compound, space group, system, method, remark, result
monoclinic AlP₂N₃, C2/m, -0.5% biaxial strain in the (001) plane, vdW-DF-C09, doubtful, density of states within about 0.4 eV of the Fermi level 0.169 states/eV per atom
orthorhombic NaZnF₃, Pnma, -1.5% biaxial strain in the (001) plane, DFT-r2SCAN, -, "energy relative to the unstrained cell 2.496 meV/atom; mean in-plane stress, positive in tension -2.258 GPa"
Mn2CoNi, P4/mmm, -, DFT-PBE, -, net magnetic moment 2.21 μB/atom
rhombohedral LiSbS₂, R3̄m, -, PET-MAD-S 1.6 (machine-learned potential), without LO-TO splitting, highest zone-center phonon frequency 280 cm-1
monoclinic W₄S₅Se₃, Pm, Pm order with 45% unlike pairs, DFT-HSE06, -, calculated band gap 1.38 eV
hexagonal Sc₂CuSiN₄, P6̄m2, -, SevenNet-l3i5 (machine-learned potential), without LO-TO splitting, highest zone-center phonon frequency 569 cm-1
orthorhombic HfTi₃O₈, Cmmm, +1.5% biaxial strain in the (010) plane, GFN1-xTB (tight binding), -, "hole mass (harmonic mean over directions) 0.795 m_e; energy relative to the unstrained cell 4.683 meV/atom; mean in-plane stress, positive in tension 5.040 GPa"
trigonal LaYV₂O₆, P3̄m1, spins ferromagnetic, DFT-PBE, -, net magnetic moment 0.37 μB/atom